First-principles data

compound	system	theory	remark	reaction energy ΔE for V_O (charge 0) + ½N2 → filled site (charge -1) with E_F at the conduction band minimum (negative if favourable) [eV]	reaction energy ΔE for V_O (charge +2) + ½N2 → filled site (charge -1) with E_F at the conduction band minimum (negative if favourable) [eV]
nitrogen substituting for oxygen in amorphous InGaZnO4 generated with a cooling rate of 3 K/ps	at an O site originally bonded to Zn at 1.96 Å, Ga at 2.02 Å, In at 2.19 Å, In at 2.26 Å	HSE06	a learned potential made the glass; not checked against measurements, and a related check on crystals missed; one site in one model	-0.41	0.22